First-principles data

[DFT-LDA] La2CdSi(0 1 0) surface [Amm2], 9.1 Å film: work function = 3.04 eV
[r²SCAN] Cu2Al3, (010)-oriented film, about 9 Å thick ({331} on the underlying cubic axes), with Mg for the outermost Al: work function = 3.75 eV
[GGA-PBE] β-Si3N4(0001) surface [P63/m], 4.4 Å film: surface energy = 2.78 J/m² [experimental value: Si3N4 (phase not stated): mean surface energy 1.8 J/m² (clean powder surface)]
[MACE-MPA-0 (machine-learned potential)] Co2FeAl [Fm-3m], neutral vacant Fe site, 32-atom cell, from the pure elements: formation energy = 1.95 eV
[GGA-PBEsol] SnSi3Ge4 [P-4m2], neutral Si self-interstitial, 32-atom cell, from the pure elements (remark: doubtful: it includes the strain energy of another functional's geometry): formation energy = 2.81 eV
[GGA-PBEsol] Sc9Al6C2N13 [Cm], far pair (remark: doubtful: the moment doesn't fit the electron count, so bands are partly filled on this k-mesh): net spin moment of the cell = 0.613 μB, largest spin moment on one atom = 0.080 μB
[PBE+U] wakefieldite (YVO4), (1 0 0) facet, 3.6 Å film: ionization potential = 6.91 eV
[GGA-PBE] RuHf2NbO8 [Cmm2], substitutional In impurity at the Hf site (site 2 of 2), 1 in 4: net spin moment of the cell = 3 μB, largest spin moment on one atom = 1.168 μB
[PET-MAD-S 1.6 (machine-learned potential)] CsKH2F4 [I422]: lowest optical phonon at the zone centre (negative if imaginary) = -27.30 cm⁻¹
[GGA-PBEsol] Ga3Al2As5 [Cm], C substituting for As (site 5 of 5), 1 in 15: calculated widest gap near the Fermi level = 1.060 eV, calculated gap between filled and empty levels = 0.000 eV [experimental value: Al0.40Ga0.60As (alloy, F-43m): band gap 1.92 eV (film, 296 K, band-edge photoluminescence peak energy, composition by AES)]
[GGA-PBEsol] CdZnSiO4 [I212121], neutral Cd-on-Si antisite, 28-atom cell: net spin moment of the cell = 1.999 μB, largest spin moment on one atom = 0.378 μB
[GGA-PBE] ZnSiO3 [Cm], neutral vacant O site (site 1 of 6), 40-atom cell (remark: doubtful: the cells may differ in a second way, such as a distortion that only some of them made, so their differences needn't come from the stated change): mean outward shift of the defect site's first shell of neighbours = -0.118 Å, largest shift of a host atom = 0.578 Å
[PBE+D3(BJ)] Bi2InSbS2Te4 [Pm] (remark: doubtful): mean electron effective mass = 0.13 electron masses
[GGA-PBE] La3YAl4O12 [Im-3m] (remark: doubtful): hole mass (harmonic mean over directions) = 0.871 m_e
[AM05] rock-salt NaBr(1 1 0) surface, 8.4 Å film: calculated smallest direct gap = 3.962 eV [experimental value: bulk NaBr (rock-salt, Fm-3m): band gap 7.5 eV (approximate)]
[PBE+D3(BJ)] MoSeTe [Cm], 2D form, 3 layers: mean distance to the nearest neighbour = 2.591 Å, height between the outermost atoms = 17.10 Å, mean spacing of the layers = 6.668 Å
[DFT-LDA] Cd3Hg3Se2Te4 [P1], neutral vacant Se site (site 1 of 2), 24-atom cell, from the pure elements: formation energy = 2.03 eV
[PBE+D3(BJ)] As2Te3 [C2/m]: mean spacing of the layers = 6.997 Å
[GGA-PBEsol] ThReB4(0 1 0) surface [Cmmm], 9.5 Å film: work function = 3.16 eV
[r²SCAN] defect chalcopyrite CdGa2Te4 [I-4], neutral Ga vacancy (site 2 of 2), 35-atom cell: net spin moment of the cell = 1 μB, largest spin moment on one atom = 0.129 μB
[DFT-LDA] Ga8Te3SeS4, 2D form (remark: doubtful: the cell and its end members may not have kept one structure): energy of mixing from Ga2SeS and Ga2TeS as such sheets = 0.317 meV/atom
[optB88-vdW] Ba3ZrTi2O9 [Cmm2], substitutional F impurity at the O site (next to 2 Ti), 1 in 18 (remark: doubtful: it includes the strain energy of another functional's geometry): substitution energy = -0.17 eV
[r²SCAN] TiCoSi [P31m], neutral Co-on-Si antisite defect (next to 6 Co and 3 Ti), 27-atom cell, from the pure elements: formation energy = 2.24 eV
[GGA-PBEsol] GaAl4Sb5 [R3m]: bulk modulus = 53 GPa
[GGA-PBE] TaPbS2(11-20) surface [P63/mmc], 6.6 Å film (remark: doubtful): density of states within about 0.2 eV of the Fermi level = 0.278 states/eV per atom
[DFT-LDA] Fe, (110)-oriented film, about 14 Å thick, with Ni for the outermost Fe: density of states within about 0.2 eV of the Fermi level = 1.111 states/eV per atom, spin polarisation near the Fermi level = 5.27 %, largest spin moment on one atom = 2.358 μB
[r²SCAN] PdSn4(1 1 0) surface [Ccce], 8.6 Å film: density of states within about 0.2 eV of the Fermi level = 0.428 states/eV per atom
[GGA-PBE] Ti3In, (0001)-oriented film, about 7 Å thick, with Sn for the outermost In: net magnetic moment = 0.56 μB per atom
[GGA-PBE] delafossite PdCoO2 [R-3m], neutral Pd vacancy, 28-atom cell: mean outward shift of the defect site's first shell of neighbours = 0.030 Å, largest shift of a host atom = 0.030 Å
[r²SCAN] Ca2Si [Fm-3m], (111) surface, 12.4 Å film: mean distance to the nearest neighbour = 3.096 Å, distance between the film's outermost nuclei = 10.29 Å, shortest distance between two atoms = 3.087 Å
[r²SCAN+D3(BJ)] CuInAl, (110)-oriented film, about 9 Å thick, with Tl for the outermost In: work function = 4.32 eV
[rev-vdW-DF2] orthorhombic GeS, 2D form, 3 layers: mean distance to the nearest neighbour = 2.440 Å, height between the outermost atoms = 13.13 Å, mean spacing of the layers = 5.252 Å